Calculations on orthorhombic Co4Ca2B4ON (Cmmm) with WC (remark: doubtful: it includes the strain energy of another functional's geometry) yield an energy of mixing from CaCo2B2N and CaCo2B2O in the I4/mmm structure of -5.727 meV/atom.